DFT results

With r²SCAN, we obtain for an In atom (bonded to 5 O; to 6 O without the defect; 2.50 Å from the defect) at an O vacancy holding one H (charge +1; as H on metal; the missing O was bonded to 2 In and 1 Ga; nearest metals Ga at 1.9 Å, In at 2.1 Å, In at 2.5 Å, Ga at 3.5 Å and In at 3.5 Å) in a-InGaZnO₄ (cooling rate 270 K/ps) (remark: such values missed their lab check, which had only other elements; a learned potential made the glass) a ¹¹⁵In nuclear quadrupole coupling constant (C_Q) of 281 MHz and an electric field gradient asymmetry parameter of 0.50.